Calculated properties

SevenNet-l3i5 (machine-learned potential) run on Ge7 Sn3 (space group Cm) finished: formation energy from the elements = 0.03 eV per atom
PET-OMat-S (machine-learned potential) run on TaNb3PN3 (space group Pm), neutral H interstitial, 32-atom cell, from the pure elements finished: energy of formation = 0.53 eV
DFT (PBE) run on bcc Nb(110) surface, slab thickness = 13.9 Å finished: calculated energy gap = 0.00 eV; vs observed: bulk Nb (Im-3m): band gap 0 eV (a metal, no gap)
DFT (PBEsol) run on cubic Laves phase HfV₂, substitutional manganese on the hafnium site (Mn_Hf), 1/8 substitution finished: mean density of states in a window of roughly ±0.4 eV centred on E_F = 1.708 states/eV per atom
DFT (PBE) run on L12 PdCu₃(111) surface (space group Pm3̄m), slab thickness = 8.6 Å finished: WF = 4.83 eV
DFT (PBE) run on C1 Si1 (space group P3m1) finished: calculated largest energy gap near the Fermi level = 1.749 eV, calculated energy gap between occupied and unoccupied states = 1.749 eV; vs observed: C1 Si1 (α, P63mc): band gap 2.9 eV (indirect, approximate)
r2SCAN meta-GGA run on Ga1 In2 Sb3(010) surface (space group Imm2), slab thickness = 20.3 Å finished: CBM depth below vacuum = 4.16 eV
r2SCAN meta-GGA run on Ag2 O1, (111)-oriented film, ~11 Å thick finished: ionization potential = 5.08 eV
DFT-LDA run on Zn4SSe2Te (space group P3m1), (11-20) surface, 8.0 Å film finished: CBM depth below vacuum = 3.66 eV
r2SCAN+D3(BJ) run on Mo2 S1 Se2 Te1 (space group P3m1), substitutional antimony on the tellurium site (SbTe) (site 2 of 2), 1/6 substitution (remark: doubtful) finished: total magnetization of the cell = 0.005 μB, largest on-site spin moment = 0.000 μB
DFT (PBEsol) run on TaNbO5 (space group Pmc21), N substituting for O (next to 1 Nb and 2 Ta), 1 in 20 finished: calculated largest energy gap near the Fermi level = 1.131 eV, calculated energy gap between occupied and unoccupied states = 0.666 eV
PET-OMat-S (machine-learned potential) run on CrB-type YbSi (space group Cmcm), (001) surface, 15.3 Å film finished: surface formation energy = 1.25 J m⁻²